[DFT-PBEsol] B2 CuPd (remark: doubtful): density of states within about 0.2 eV of the Fermi level = 0.682 states/eV per atom
[vdW-DF-C09] CuI2, sheet: density of states within about 0.2 eV of the Fermi level = 0.744 states/eV per atom
[BLYP] orthorhombic GePd2Si (C222): density of states within about 0.2 eV of the Fermi level = 0.371 states/eV per atom, mean Fermi velocity = 5.657 10⁵ m/s
[WC] tetragonal Co3FeNi3Pd (P-4m2), under uniaxial strain of +2.4% in the [001] direction: density of states within about 0.2 eV of the Fermi level = 1.136 states/eV per atom, spin polarisation near the Fermi level = -68.08 %, largest spin moment on one atom = 2.583 μB